First-principles data

| Crystal | Symmetry | Method | Result |
|---|---|---|---|
| RuTaO4 | Cmmm | MACE-MPA-0 (machine-learned potential) | Hill shear modulus 62.00 GPa; E_VRH 168.6 GPa |
| rock-salt CdTe | - | r²SCAN+rVV10 | D(E) averaged from about 0.2 eV below to about 0.2 eV above E_F 0.331 states/eV per atom; ⟨v_F⟩ 5.495 10⁵ m/s |